DFT results

crystal & case & theory & remark & WF [eV] \\
\hline
ScHfCu & (100) film, about 8 Å thick & PBEsol & - & 3.5 \\
CoTeS & sheet & r2SCAN-L & doubtful & 4.4 \\